Relaxed structures from a DFT study of an O vacancy holding one H in amorphous SnO2

They can include metastable forms and reference structures, such as a clean host or a free molecule. Learned potentials proposed many of the starting structures, and made any amorphous part.

A periodic cell (HO103Sn52, charge -1), relaxed in HSE06:
156
Lattice="12.6216 0 0 0 12.6216 0 0 0 12.6216" pbc="T T T"
O 3.53 1.873 0.056
O 11.279 3.692 0.154
Sn 11.763 5.726 0.494
O 12.335 7.702 0.575
O 8.615 11.646 0.551
O 1.049 5.153 0.75
O 9.498 8.492 0.659
O 7.236 7.294 0.811
Sn 12.198 2.194 1.077
Sn 5.327 6.546 1.152
O 2.988 11.538 1.19
O 11.149 10.591 1.301
O 7.675 1.211 1.433
O 5.372 2.657 1.359
Sn 4.782 10.486 1.492
O 10.945 0.851 1.572
O 1.406 2.317 1.737
O 4.483 8.352 1.725
Sn 0.137 9.45 1.678
O 6.749 10.172 1.698
O 9.063 3.751 1.797
O 5.438 12.411 1.914
Sn 3.969 1.357 1.951
Sn 7.177 3.157 1.959
Sn 8.036 8.617 2.124
O 6.211 5.104 2.234
Sn 7.526 11.977 2.342
O 11.246 5.83 2.484
O 1.985 9.328 2.513
O 0.477 11.4 2.492
O 3.916 6.077 2.657
O 9.151 10.017 2.938
Sn 11.151 12.05 2.87
O 3.515 3.221 3.105
O 11.946 3.25 3.066
Sn 1.531 3.669 3.134
O 11.905 8.38 3.13
Sn 3.138 7.854 3.198
Sn 2.301 11.351 3.273
O 2.973 0.577 3.431
Sn 10.093 4.466 3.365
O 1.367 5.552 3.439
O 6.596 8.19 3.55
O 4.206 10.399 3.492
O 9.179 12.479 3.512
O 9.104 7.486 3.564
Sn 4.918 4.546 3.733
O 6.521 3.162 3.928
Sn 12.489 6.632 4.076
Sn 10.332 9.023 4.235
O 8.457 5.034 4.431
O 6.912 11.239 4.361
O 11.903 0.632 4.468
O 9.767 2.842 4.535
O 11.424 10.729 4.483
O 1.563 7.746 4.565
Sn 7.625 6.88 4.803
Sn 5.641 9.597 4.79
O 4.089 8.157 4.908
Sn 11.718 2.544 5.03
O 1.12 3.137 5.102
O 11.364 5.065 5.066
O 6.02 5.763 5.094
O 1.635 11.591 5.225
O 3.821 4.722 5.438
Sn 8.522 12.115 5.397
O 11.334 7.599 5.473
Sn 7.924 3.223 5.585
O 9.161 9.919 5.647
O 7.695 1.287 5.669
O 4.56 0.004 5.871
Sn 12.193 11.842 5.989
O 6.787 8.333 6.08
Sn 2.567 7.534 6.296
Sn 2.69 0.286 6.438
O 8.824 7.076 6.433
O 10.225 12.383 6.534
Sn 2.301 4.025 6.629
O 1.544 5.888 6.64
Sn 10.521 6.086 6.663
O 0.682 0.731 6.824
O 5.205 10.076 6.751
Sn 5.252 5.38 6.904
O 3.213 2.178 7.035
O 11.255 2.62 6.95
O 6.222 3.587 6.973
O 9.055 4.384 6.962
O 2.338 9.175 7.202
O 7.672 11.76 7.246
O 4.251 7.118 7.343
Sn 8.898 8.977 7.317
Sn 5.67 11.984 7.321
O 12.516 10.639 7.671
Sn 5.734 8.362 7.868
O 3.836 4.487 8.041
O 10.49 8.019 8.049
O 1.035 3.578 8.116
O 2.877 11.859 8.092
Sn 12.547 1.907 8.279
O 11.222 5.281 8.305
O 6.485 6.333 8.252
O 8.843 1.843 8.429
Sn 4.826 2.812 8.409
O 5.603 1.013 8.548
O 9.77 10.512 8.543
Sn 9.328 12.563 8.464
Sn 9.841 3.514 8.589
O 7.444 9.191 8.58
Sn 1.76 10.319 8.641
O 11.259 0.442 9.002
Sn 11.393 9.482 9.031
O 5.464 11.248 9.194
O 0.534 8.605 9.377
Sn 0.212 4.795 9.566
O 1.036 1.113 9.705
O 11.547 3.156 9.669
O 5.449 8.674 9.836
O 1.891 5.78 9.872
O 5.762 3.952 10.021
O 8.84 4.369 10.146
Sn 6.982 5.547 10.13
O 8.129 12.155 10.082
O 3.948 2.172 10.186
O 2.832 9.642 10.227
Sn 6.98 10.403 10.232
Sn 5.062 0.233 10.414
H 9.524 7.292 10.387
O 0.844 11.164 10.374
Sn 12.185 0.003 10.721
O 11.183 9.151 11.019
O 3.192 12.496 11.03
O 1.372 3.562 11.111
O 12.202 6.128 11.094
Sn 4.002 8.283 11.125
Sn 2.184 1.764 11.203
Sn 0.395 8.068 11.324
O 8.248 9.425 11.336
O 10.544 11.812 11.29
O 6.259 1.533 11.377
O 9.311 1.896 11.694
O 6.204 11.656 11.662
Sn 2.251 5.268 11.796
O 5.141 6.877 11.844
Sn 8.636 7.338 11.843
Sn 5.221 3.164 11.938
O 2.331 7.385 11.856
Sn 2.446 10.886 11.866
Sn 7.945 0.518 11.995
O 0.466 0.999 12.217
Sn 9.214 3.791 12.172
O 4.23 9.915 12.259
Sn 9.924 10.273 12.349
O 4.023 4.677 12.471
O 1.004 9.721 12.498
O 7.172 3.873 12.562
O 9.73 5.721 12.58

A periodic cell (HO103Sn52, charge +1), relaxed in r2SCAN:
156
Lattice="12.6216 0 0 0 12.6216 0 0 0 12.6216" pbc="T T T"
O 3.539 1.89 0.121
O 11.328 3.711 0.149
Sn 11.79 5.734 0.525
O 8.563 11.628 0.549
O 12.408 7.709 0.567
O 9.39 8.409 0.618
O 1.133 5.114 0.925
O 7.132 7.205 0.871
Sn 12.154 2.192 1.122
Sn 5.289 6.45 1.195
O 11.08 10.583 1.296
O 3.048 11.584 1.262
O 7.727 1.224 1.437
O 5.412 2.651 1.393
O 10.832 0.884 1.544
Sn 4.81 10.414 1.519
Sn 0.108 9.481 1.638
O 4.467 8.27 1.74
O 6.747 10.097 1.699
O 1.381 2.309 1.75
O 9.108 3.841 1.837
Sn 3.994 1.354 2.025
Sn 7.236 3.153 1.981
O 5.463 12.377 1.952
Sn 8.01 8.515 2.141
O 6.253 5.051 2.294
Sn 7.522 11.935 2.344
O 1.992 9.3 2.38
O 0.473 11.422 2.431
O 11.302 5.892 2.496
O 3.894 5.999 2.667
Sn 11.106 12.062 2.816
Sn 1.536 3.893 2.914
O 9.065 9.996 2.93
O 3.485 3.233 3.079
O 11.941 3.346 3.05
O 11.842 8.429 3.084
Sn 3.089 7.802 3.201
Sn 2.284 11.314 3.273
Sn 10.135 4.569 3.433
O 2.98 0.549 3.525
O 1.458 5.741 3.534
O 4.177 10.323 3.5
O 9.149 12.492 3.522
O 9.143 7.435 3.64
O 6.608 8.108 3.609
Sn 4.935 4.496 3.745
O 6.525 3.077 3.971
Sn 12.501 6.782 4.101
Sn 10.285 9.074 4.234
O 11.938 0.635 4.387
O 11.365 10.772 4.412
O 6.889 11.21 4.366
O 8.456 4.986 4.503
O 9.853 2.896 4.607
O 1.525 7.98 4.603
Sn 5.649 9.548 4.781
Sn 7.667 6.832 4.919
O 4.095 8.067 4.918
Sn 11.811 2.517 4.99
O 1.107 3.26 4.995
O 11.34 5.341 5.128
O 6.051 5.661 5.145
O 1.614 11.518 5.206
O 3.755 4.754 5.398
Sn 8.496 12.067 5.405
Sn 7.97 3.166 5.527
O 11.499 7.922 5.544
O 9.128 9.942 5.687
O 4.602 0.031 5.807
O 7.693 1.262 5.752
Sn 12.161 11.835 5.928
O 6.81 8.285 6.134
Sn 2.699 0.313 6.263
Sn 2.529 7.635 6.315
Sn 2.189 4.1 6.537
O 8.954 7.079 6.519
O 10.21 12.44 6.511
O 1.429 5.997 6.629
O 0.668 0.78 6.709
O 5.208 10.075 6.719
Sn 10.855 6.518 6.828
O 3.132 2.207 6.928
Sn 5.083 5.402 6.874
O 11.33 2.676 6.952
O 6.125 3.598 7.236
O 8.671 4.278 7.216
O 7.636 11.758 7.283
Sn 5.613 11.992 7.33
O 4.196 7.124 7.39
Sn 8.904 9.025 7.398
O 2.602 9.204 7.384
O 12.527 10.528 7.429
Sn 5.694 8.378 7.852
O 3.668 4.509 8.013
O 2.843 11.985 8.016
O 1.098 3.566 8.135
O 6.493 6.212 8.15
O 10.55 8.126 8.162
Sn 0.03 1.86 8.274
O 11.309 5.281 8.293
Sn 9.271 0.007 8.44
Sn 4.529 2.761 8.428
O 8.835 1.935 8.478
Sn 10.089 3.475 8.482
O 5.473 1.017 8.569
O 7.397 9.187 8.621
Sn 1.712 10.444 8.554
O 9.758 10.586 8.572
Sn 7.281 4.481 8.814
O 11.206 0.542 8.978
Sn 11.469 9.697 9.12
O 5.401 11.216 9.2
O 0.51 8.518 9.324
Sn 0.348 4.775 9.618
O 11.669 3.148 9.705
O 1.031 1.051 9.774
O 5.34 8.597 9.794
O 5.754 3.837 9.934
O 2.065 5.753 9.931
O 8.91 4.363 9.99
O 0.274 11.044 9.962
O 8.052 12.267 10.078
Sn 6.992 10.485 10.227
O 3.852 2.173 10.262
O 2.669 9.84 10.267
Sn 5.007 0.223 10.45
Sn 12.049 0.055 10.738
Sn 3.818 8.348 10.966
O 11.079 9.036 11.033
O 3.08 12.479 11.056
O 1.383 3.586 11.212
O 12.368 6.066 11.158
O 8.287 9.464 11.243
Sn 2.129 1.746 11.329
H 5.894 6.945 11.274
Sn 0.337 8.097 11.277
O 10.423 11.809 11.289
O 6.253 1.517 11.401
O 9.369 1.949 11.67
Sn 8.442 7.267 11.749
O 6.108 11.614 11.69
O 5.077 6.975 11.802
Sn 2.289 5.295 11.889
O 2.306 7.442 11.913
Sn 7.996 0.566 12.021
Sn 5.294 3.189 11.966
Sn 2.488 10.903 12.048
Sn 9.247 3.845 12.166
O 0.421 0.925 12.274
O 4.177 9.831 12.292
O 9.83 5.756 12.439
O 0.84 9.911 12.387
Sn 9.862 10.212 12.351
O 7.213 3.886 12.57
O 4.132 4.777 12.576

A periodic cell (HO103Sn52, charge +1), relaxed in HSE06:
156
Lattice="12.6216 0 0 0 12.6216 0 0 0 12.6216" pbc="T T T"
O 3.52 1.873 0.077
O 11.307 3.717 0.151
Sn 11.779 5.752 0.506
O 8.583 11.681 0.539
O 12.436 7.717 0.57
O 9.466 8.495 0.598
O 1.104 5.08 0.86
O 7.291 7.347 0.945
Sn 12.162 2.195 1.062
O 5.375 2.742 1.312
O 11.132 10.643 1.27
O 3.062 11.532 1.269
O 7.704 1.287 1.396
O 10.866 0.922 1.608
Sn 0.113 9.503 1.647
Sn 4.838 10.512 1.622
O 1.355 2.345 1.738
Sn 5.535 6.881 1.664
O 9.076 3.877 1.807
O 6.793 10.172 1.777
Sn 7.203 3.219 1.907
O 4.395 8.492 1.938
O 5.484 12.461 1.945
Sn 3.977 1.436 1.972
Sn 8.163 8.646 2.166
O 6.25 5.111 2.29
Sn 7.529 12.04 2.317
O 11.267 5.914 2.475
O 1.938 9.326 2.49
O 0.48 11.445 2.462
O 3.97 6.128 2.753
Sn 11.121 12.072 2.838
Sn 1.498 3.924 2.889
O 3.463 3.324 2.988
O 11.94 3.389 3.049
O 9.205 10.073 2.978
O 11.838 8.448 3.094
Sn 2.96 7.799 3.267
Sn 2.292 11.381 3.289
O 2.986 0.615 3.433
Sn 10.126 4.566 3.39
O 1.431 5.812 3.409
O 6.567 8.027 3.486
O 9.132 12.521 3.521
O 4.199 10.501 3.596
Sn 4.931 4.51 3.712
O 9.135 7.535 3.696
O 6.523 3.102 3.901
Sn 12.465 6.786 4.081
Sn 10.338 9.109 4.306
O 11.924 0.649 4.426
O 11.4 10.803 4.447
O 6.899 11.162 4.396
O 8.465 5.014 4.47
O 9.855 2.927 4.58
O 1.465 7.932 4.683
Sn 5.596 9.545 4.8
Sn 7.656 6.838 4.9
O 4.023 8.137 4.921
Sn 11.811 2.538 4.959
O 1.101 3.303 4.965
O 11.322 5.379 5.106
O 6.045 5.657 5.114
O 1.63 11.573 5.213
O 3.777 4.673 5.379
Sn 8.481 12.063 5.397
Sn 7.961 3.165 5.459
O 11.496 7.926 5.561
O 7.701 1.269 5.687
O 9.138 9.943 5.723
O 4.573 12.594 5.88
Sn 12.177 11.848 5.964
O 6.749 8.261 6.061
Sn 2.697 0.239 6.395
Sn 2.518 7.603 6.359
Sn 2.214 4.049 6.533
O 8.923 7.105 6.528
O 10.2 12.414 6.51
O 1.487 5.939 6.614
O 0.684 0.753 6.753
Sn 5.082 5.362 6.835
Sn 10.808 6.526 6.8
O 5.223 10.022 6.769
O 11.328 2.652 6.915
O 3.134 2.154 6.952
O 8.665 4.249 7.149
O 6.136 3.573 7.169
O 4.218 7.088 7.345
O 7.648 11.77 7.281
Sn 8.929 9.04 7.43
O 2.581 9.196 7.362
Sn 5.635 11.924 7.351
O 12.549 10.544 7.467
Sn 5.708 8.312 7.879
O 3.699 4.451 7.985
O 1.057 3.545 8.077
O 6.504 6.179 8.082
O 2.842 11.904 8.115
O 11.271 5.276 8.233
O 10.568 8.127 8.155
Sn 0.013 1.853 8.266
Sn 9.298 0.003 8.419
O 8.849 1.913 8.432
Sn 4.572 2.711 8.391
Sn 10.069 3.455 8.416
O 5.479 0.952 8.556
O 7.391 9.176 8.607
O 9.776 10.579 8.59
Sn 7.292 4.463 8.74
Sn 1.753 10.338 8.651
O 11.224 0.522 8.971
Sn 11.499 9.695 9.11
O 5.433 11.16 9.225
O 0.546 8.538 9.328
Sn 0.271 4.773 9.527
O 11.631 3.151 9.643
O 1.037 1.038 9.746
O 5.81 3.744 9.833
O 1.953 5.724 9.809
O 5.366 8.406 9.836
O 8.904 4.36 9.912
O 0.322 11.011 10.001
O 8.099 12.288 10.057
O 3.865 2.104 10.208
Sn 7.06 10.525 10.217
O 2.768 9.715 10.341
Sn 5.001 0.194 10.437
Sn 12.099 0.032 10.712
O 11.144 9.073 11.023
O 1.31 3.531 11.126
O 3.099 12.435 11.071
O 12.395 6.07 11.156
Sn 3.977 8.246 11.151
O 8.343 9.518 11.223
Sn 2.14 1.736 11.28
Sn 0.385 8.112 11.287
O 10.465 11.849 11.291
O 6.242 1.499 11.375
O 9.345 1.982 11.651
Sn 8.433 7.317 11.732
O 6.167 11.647 11.661
Sn 2.149 5.255 11.758
O 2.311 7.368 11.832
Sn 5.31 3.178 11.861
Sn 7.992 0.591 11.993
O 4.042 4.691 12.025
Sn 9.243 3.871 12.137
H 4.683 5.919 12.071
Sn 2.592 10.827 12.054
O 0.418 0.949 12.235
O 5.009 6.881 12.282
Sn 9.912 10.263 12.329
O 9.842 5.76 12.41
O 4.311 9.816 12.358
O 0.93 9.875 12.424
O 7.213 3.891 12.507

A periodic cell (HO103Sn52, charge +1), relaxed in r2SCAN:
156
Lattice="12.6216 0 0 0 12.6216 0 0 0 12.6216" pbc="T T T"
O 3.532 1.808 0.087
O 11.348 3.664 0.216
Sn 11.788 5.733 0.511
O 12.408 7.702 0.55
O 9.398 8.418 0.615
O 8.582 11.654 0.551
O 1.119 5.085 0.913
O 7.188 7.212 0.958
Sn 12.193 2.128 1.143
Sn 5.292 6.527 1.145
O 11.095 10.588 1.247
O 3.048 11.594 1.259
O 7.71 1.255 1.422
O 5.361 2.637 1.361
O 10.82 0.873 1.553
Sn 0.111 9.477 1.613
Sn 4.827 10.45 1.561
O 6.777 10.142 1.724
O 1.413 2.273 1.766
O 4.53 8.353 1.804
O 9.065 3.81 1.914
Sn 3.939 1.358 2.01
Sn 7.15 3.162 1.99
O 5.457 12.404 1.983
Sn 8.048 8.566 2.166
O 6.193 5.064 2.25
Sn 7.515 11.987 2.339
O 1.993 9.321 2.373
O 0.453 11.422 2.422
O 11.293 5.889 2.485
O 3.862 6.062 2.609
Sn 11.074 12.02 2.803
Sn 1.515 3.899 2.886
O 9.138 10.025 2.943
O 11.943 3.333 3.038
O 3.462 3.262 3.066
O 11.85 8.432 3.072
Sn 3.13 7.871 3.211
Sn 2.262 11.324 3.265
O 2.963 0.555 3.532
Sn 10.14 4.597 3.468
O 1.444 5.719 3.547
O 4.16 10.342 3.541
O 9.138 12.52 3.524
O 6.646 8.166 3.638
Sn 4.875 4.566 3.705
O 9.159 7.445 3.662
O 6.459 3.099 3.956
Sn 12.519 6.795 4.082
Sn 10.308 9.069 4.257
O 11.923 0.606 4.372
O 11.373 10.766 4.424
O 6.894 11.225 4.383
O 8.423 4.998 4.486
O 9.851 2.922 4.616
O 1.549 7.978 4.582
Sn 5.652 9.57 4.809
Sn 11.812 2.482 4.949
Sn 7.661 6.856 4.928
O 4.117 8.067 4.947
O 1.087 3.256 4.985
O 11.333 5.374 5.12
O 6.015 5.701 5.103
O 1.6 11.516 5.199
O 3.695 4.821 5.366
Sn 8.501 12.072 5.408
Sn 7.917 3.17 5.463
O 11.548 7.947 5.549
O 7.693 1.274 5.748
O 9.131 9.943 5.692
O 4.596 0.036 5.808
Sn 12.162 11.825 5.937
O 6.803 8.283 6.159
Sn 2.692 0.289 6.265
Sn 2.514 7.649 6.319
Sn 2.15 4.115 6.514
O 8.973 7.086 6.519
O 10.203 12.458 6.52
O 1.391 6.02 6.633
O 0.664 0.78 6.69
O 5.226 10.09 6.746
Sn 5.031 5.448 6.825
Sn 10.885 6.553 6.819
O 3.101 2.209 6.901
O 11.341 2.643 6.914
O 6.073 3.607 7.118
O 8.643 4.245 7.168
O 2.574 9.285 7.273
O 7.645 11.784 7.286
Sn 5.624 12.014 7.326
O 4.168 7.156 7.44
Sn 8.921 9.036 7.409
O 12.54 10.55 7.457
Sn 5.703 8.386 7.884
O 3.648 4.517 7.976
O 2.83 11.992 8.035
O 1.067 3.567 8.114
O 6.487 6.206 8.084
O 10.57 8.128 8.166
Sn 0.038 1.84 8.261
O 11.256 5.277 8.279
Sn 4.491 2.757 8.377
Sn 10.12 3.451 8.357
Sn 9.257 0.011 8.46
O 5.482 1.05 8.54
O 8.82 1.974 8.555
O 7.418 9.199 8.62
Sn 1.759 10.408 8.603
O 9.777 10.591 8.566
Sn 7.219 4.439 8.673
O 11.202 0.537 8.97
Sn 11.492 9.712 9.116
O 5.385 11.265 9.197
O 0.535 8.528 9.303
Sn 0.326 4.745 9.63
O 11.63 3.141 9.667
O 1.018 1.05 9.769
O 5.378 8.715 9.819
O 5.782 3.789 9.852
O 8.911 4.5 9.896
O 2.028 5.731 9.91
H 9.205 5.423 10.035
O 0.319 11.036 9.99
O 8.031 12.24 10.068
O 3.833 2.178 10.228
Sn 6.913 10.444 10.245
O 2.727 9.732 10.298
Sn 4.989 0.253 10.432
Sn 12.053 0.036 10.732
O 11.106 9.049 11.019
O 3.063 12.45 11.003
O 12.332 6.063 11.137
Sn 3.954 8.267 11.094
O 1.344 3.567 11.205
Sn 2.123 1.734 11.314
Sn 0.379 8.093 11.263
O 8.226 9.459 11.28
O 10.411 11.801 11.251
O 6.248 1.543 11.362
O 9.323 1.964 11.645
O 6.111 11.666 11.693
O 5.159 6.935 11.849
Sn 8.327 7.282 11.794
Sn 5.297 3.197 11.937
Sn 2.286 5.283 11.866
O 2.299 7.409 11.914
Sn 7.96 0.548 11.991
Sn 2.536 10.868 12.029
O 0.421 0.903 12.268
O 4.246 9.855 12.322
Sn 9.853 10.204 12.323
Sn 9.283 3.754 12.431
O 9.825 5.683 12.422
O 0.877 9.894 12.382
O 4.078 4.681 12.504
O 7.215 3.874 12.589

A periodic cell (HO103Sn52, charge +1), relaxed in HSE06:
156
Lattice="12.6216 0 0 0 12.6216 0 0 0 12.6216" pbc="T T T"
O 3.509 1.775 0.086
O 11.339 3.655 0.241
Sn 11.801 5.731 0.494
O 12.411 7.708 0.545
O 8.577 11.676 0.546
O 9.386 8.455 0.622
O 1.108 5.104 0.852
O 7.204 7.246 0.997
Sn 12.195 2.126 1.134
Sn 5.32 6.596 1.206
O 5.353 2.645 1.326
O 11.111 10.591 1.253
O 3.059 11.549 1.257
O 7.697 1.27 1.423
O 10.853 0.873 1.599
Sn 0.123 9.479 1.617
Sn 4.84 10.467 1.574
O 1.395 2.296 1.764
O 4.534 8.395 1.833
O 6.791 10.165 1.752
O 9.043 3.813 1.927
Sn 3.956 1.366 1.981
Sn 7.129 3.174 1.971
O 5.469 12.413 1.97
O 6.162 5.065 2.233
Sn 8.065 8.595 2.192
Sn 7.519 12.012 2.33
O 1.984 9.331 2.415
O 0.459 11.411 2.446
O 11.284 5.883 2.466
O 3.882 6.112 2.64
Sn 11.086 12.006 2.82
Sn 1.508 3.852 2.943
O 9.177 10.025 2.957
O 3.469 3.278 3.05
O 11.942 3.329 3.063
O 11.861 8.432 3.076
Sn 3.139 7.907 3.226
Sn 2.276 11.346 3.266
O 2.979 0.566 3.467
Sn 10.144 4.603 3.461
O 1.407 5.682 3.505
O 4.175 10.371 3.55
O 9.137 12.498 3.519
Sn 4.867 4.576 3.701
O 9.152 7.471 3.683
O 6.655 8.185 3.653
O 6.467 3.127 3.934
Sn 12.515 6.781 4.056
Sn 10.326 9.069 4.271
O 11.907 0.601 4.405
O 11.381 10.768 4.442
O 6.898 11.224 4.395
O 8.431 5.014 4.476
O 9.859 2.945 4.613
O 1.565 7.91 4.576
Sn 5.656 9.58 4.818
Sn 11.802 2.476 4.948
Sn 7.658 6.862 4.934
O 1.085 3.238 5.006
O 4.111 8.107 4.95
O 11.323 5.399 5.102
O 6.012 5.703 5.1
O 1.61 11.56 5.195
Sn 7.932 3.173 5.421
O 3.71 4.773 5.373
Sn 8.499 12.075 5.403
O 11.56 7.941 5.537
O 7.713 1.285 5.693
O 9.14 9.941 5.702
O 4.56 0.018 5.865
Sn 12.162 11.822 5.955
O 6.798 8.274 6.163
Sn 2.525 7.624 6.314
Sn 2.673 0.255 6.355
Sn 2.16 4.094 6.533
O 8.971 7.098 6.519
O 10.194 12.444 6.524
O 1.435 5.993 6.623
O 0.655 0.753 6.737
Sn 5.031 5.425 6.82
Sn 10.873 6.568 6.798
O 5.241 10.08 6.756
O 3.081 2.183 6.947
O 11.338 2.633 6.904
O 6.049 3.589 7.123
O 8.616 4.215 7.133
O 2.521 9.25 7.266
O 7.644 11.818 7.281
Sn 5.632 11.996 7.34
O 4.188 7.145 7.403
Sn 8.925 9.045 7.413
O 12.527 10.548 7.467
Sn 5.709 8.371 7.882
O 3.654 4.498 7.973
O 1.037 3.567 8.104
O 6.481 6.176 8.073
O 10.572 8.144 8.15
O 2.802 11.932 8.084
O 11.245 5.281 8.231
Sn 0.021 1.845 8.273
Sn 10.112 3.468 8.319
Sn 9.271 0.024 8.449
Sn 4.49 2.744 8.388
O 5.451 1.024 8.548
O 8.843 1.978 8.534
Sn 7.208 4.414 8.641
O 7.417 9.207 8.612
Sn 1.738 10.35 8.625
O 9.775 10.598 8.571
O 11.201 0.542 8.986
Sn 11.481 9.715 9.125
O 5.415 11.254 9.207
O 0.528 8.546 9.318
O 11.602 3.162 9.638
Sn 0.299 4.744 9.622
O 1.009 1.056 9.774
O 5.795 3.761 9.835
O 8.886 4.52 9.832
O 5.371 8.662 9.805
O 1.986 5.717 9.886
H 9.148 5.441 10.006
O 0.308 11.028 9.989
O 8.065 12.262 10.064
O 3.832 2.159 10.228
Sn 6.966 10.479 10.229
O 2.742 9.719 10.309
Sn 4.982 0.243 10.436
Sn 12.068 0.026 10.728
O 11.117 9.065 11.025
O 3.072 12.438 11.015
O 12.306 6.08 11.113
Sn 3.975 8.263 11.108
O 1.33 3.553 11.173
Sn 2.122 1.735 11.308
Sn 0.381 8.094 11.269
O 8.251 9.486 11.268
O 10.439 11.812 11.283
O 6.231 1.537 11.367
O 9.292 1.985 11.664
O 6.141 11.68 11.668
Sn 2.271 5.269 11.827
Sn 8.34 7.3 11.816
Sn 5.309 3.208 11.906
O 5.13 6.928 11.92
O 2.303 7.397 11.856
Sn 7.947 0.562 11.99
Sn 2.568 10.847 12.03
O 0.408 0.923 12.254
O 4.279 9.851 12.326
Sn 9.863 10.224 12.331
O 4.045 4.633 12.402
O 9.837 5.667 12.432
O 0.911 9.882 12.396
Sn 9.285 3.756 12.468
O 7.218 3.872 12.585

A periodic cell (HO103Sn52, charge +1), relaxed in r2SCAN:
156
Lattice="12.6216 0 0 0 12.6216 0 0 0 12.6216" pbc="T T T"
O 11.147 3.741 0.13
O 3.294 2.17 0.186
O 8.772 11.629 0.448
Sn 11.709 5.681 0.503
O 12.513 7.532 0.55
O 1.047 4.985 0.838
O 9.39 8.483 0.83
Sn 5.279 6.563 1.026
Sn 11.929 2.161 1.138
O 11.297 10.557 1.069
O 5.413 2.505 1.206
O 2.99 11.712 1.222
O 7.774 1.252 1.387
O 10.789 0.691 1.542
O 7.259 7.197 1.473
Sn 0.203 9.383 1.601
Sn 4.844 10.555 1.564
O 1.144 2.126 1.83
O 9.011 3.862 1.826
O 4.748 8.457 1.848
O 6.878 10.265 1.755
Sn 3.905 1.35 1.922
Sn 7.14 3.197 1.896
O 5.479 12.471 1.951
O 6.069 4.988 2.086
O 11.172 5.877 2.433
Sn 8.108 8.761 2.42
O 2.076 9.404 2.361
Sn 7.527 12.102 2.356
O 3.85 6.125 2.542
O 0.411 11.346 2.492
O 3.428 3.257 2.898
Sn 11.035 11.88 2.863
O 11.764 3.303 3.041
Sn 1.433 3.676 2.969
O 9.477 10.136 3
Sn 3.224 7.955 3.096
O 11.883 8.384 3.074
Sn 2.247 11.428 3.257
Sn 10.01 4.578 3.433
O 2.956 0.647 3.507
O 1.359 5.508 3.505
O 4.175 10.534 3.515
Sn 4.819 4.561 3.594
O 9.111 12.561 3.583
O 9.169 7.562 3.794
O 6.696 8.379 3.827
O 6.422 3.11 3.876
Sn 12.51 6.675 4.025
O 11.838 0.585 4.448
O 1.593 7.811 4.387
Sn 10.447 9.054 4.418
O 6.887 11.255 4.391
O 8.329 5.027 4.485
O 9.721 2.914 4.623
O 11.505 10.727 4.586
O 4.06 8.297 4.85
Sn 5.558 9.718 4.856
Sn 11.663 2.47 4.971
O 0.999 3.159 5.035
O 5.909 5.784 4.962
Sn 7.617 6.884 4.973
O 11.249 5.348 5.074
O 1.592 11.589 5.232
O 3.69 4.604 5.302
Sn 7.815 3.156 5.47
Sn 8.447 12.069 5.463
O 11.684 7.874 5.59
O 9.14 9.928 5.739
O 7.625 1.257 5.759
O 4.573 12.59 5.872
Sn 12.173 11.873 6.066
Sn 2.459 7.656 6.18
O 6.881 8.325 6.301
Sn 2.681 0.259 6.382
Sn 2.108 4.114 6.516
O 1.361 6.006 6.538
O 8.968 7.014 6.525
O 10.173 12.448 6.565
Sn 5.019 5.329 6.706
O 0.678 0.802 6.795
Sn 10.875 6.529 6.828
O 5.126 10.004 6.835
O 3.033 2.19 7.015
O 11.308 2.694 6.954
O 4.167 7.076 7.006
O 6.082 3.546 7.056
O 2.192 9.263 7.137
O 8.646 4.205 7.163
O 7.562 11.747 7.324
Sn 8.711 8.947 7.404
Sn 5.526 11.914 7.439
O 12.464 10.825 7.838
O 6.495 6.138 7.899
Sn 5.604 8.207 7.897
O 3.635 4.526 7.96
O 10.489 8.162 8.128
O 2.935 11.849 8.082
O 1.043 3.752 8.198
Sn 0.045 1.974 8.284
O 11.265 5.283 8.289
Sn 4.489 2.762 8.414
O 8.829 1.901 8.539
Sn 10.059 3.462 8.458
Sn 9.286 12.605 8.454
O 5.376 0.981 8.598
O 9.553 10.518 8.552
Sn 7.255 4.457 8.657
Sn 1.782 10.314 8.716
O 7.265 9.018 8.794
O 11.256 0.578 8.994
Sn 11.261 9.717 9.219
O 5.485 11.165 9.329
O 4.608 7.551 9.42
O 0.44 8.779 9.374
O 1.141 1.166 9.699
O 11.625 3.164 9.728
O 5.779 3.815 9.772
Sn 0.224 4.849 9.754
O 8.847 4.386 9.917
O 8.221 12.176 10.154
O 3.884 2.311 10.316
O 2.953 9.647 10.279
Sn 7.128 10.441 10.338
Sn 5.073 0.186 10.499
O 1.614 6.439 10.501
O 0.969 11.27 10.472
Sn 12.2 0.044 10.666
O 10.799 11.286 10.816
H 5.967 9.244 10.944
O 1.597 3.847 10.99
O 11.845 5.993 11.09
Sn 4.385 8.381 11.121
O 11.047 8.778 11.06
Sn 0.282 7.929 11.201
O 3.233 12.594 11.197
O 6.312 1.568 11.27
Sn 2.121 1.872 11.284
O 8.416 9.194 11.253
O 9.371 1.924 11.662
Sn 5.293 3.195 11.827
O 6.161 7.047 11.825
O 6.319 11.731 11.786
Sn 2.471 10.871 11.897
Sn 7.97 0.554 12.019
Sn 9.135 3.856 12.008
O 0.262 1.195 12.141
Sn 2.438 5.403 12.082
O 9.465 5.841 12.337
Sn 8.146 7.361 12.29
Sn 9.961 10.114 12.314
O 4.328 4.835 12.371
O 1.129 9.481 12.402
O 4.249 9.998 12.372
O 7.177 3.877 12.475
O 3.447 7.183 12.472
